Computed values

amorphous SiO₂ film surface with an areal OH density of 4.1/nm², reaction O-H* + Ru(C6H6)(chd) → O-Ru(chd)(C6H6·H)* (Ru(C6H6)(chd) = (benzene)(1,3-cyclohexadiene)ruthenium), 1.45 nm² of surface per supercell
functional: rev-vdW-DF2//r2SCAN+rVV10
remark: r2SCAN+rVV10 missed its lab check on barriers; a lower path may exist; one patch of a glass that a learned potential made; the slab has a lower form
barrier height measured from the adsorbed state: 1.76 eV
ETS − E(separated reactants): 0.80 eV

bare Si(100) in the p(2×2) buckled-dimer reconstruction, reaction SiHCl3 → SiHCl2* + Cl*, 1.18 nm² of surface per supercell
functional: rev-vdW-DF2//r2SCAN+rVV10
remark: r2SCAN+rVV10 missed its lab check on barriers; a lower path may exist
barrier height measured from the adsorbed state: 0.20 eV
ETS − E(separated reactants): -0.24 eV